First-principles data

Q: What does r2SCAN+D4 give for Sb₂O₃ [Fd-3m, No. 227]?
A: The lattice energy is 213.6 kJ/mol.

Task: estimate the r2SCAN+rVV10 result for AsI3 [Pnma].
Answer: lattice energy 88.7 kJ/mol

Q: What does r2SCAN+rVV10 give for BCl₃ [P6₃/m, No. 176]?
A: The lattice energy is 41.6 kJ/mol.

Q: What does r2SCAN+D4 give for W3O2Cl14 [P-1]?
A: The lattice energy is 153.5 kJ/mol.

Task: estimate the r2SCAN+D4 result for C₈N₄S₈ [P-1, No. 2].
Answer: lattice energy 197.0 kJ/mol

Q: What does r2SCAN+D4 give for PClF₂ [P2₁/c, No. 14]?
A: The lattice energy is 34.6 kJ/mol.

Q: What does r2SCAN+D4 give for TaHgI₂Br₅ [P1, No. 1]?
A: The lattice energy is 104.5 kJ/mol.

Task: estimate the rev-vdW-DF2 result for HgCl [I4/mmm, No. 139].
Answer: lattice energy 133.0 kJ/mol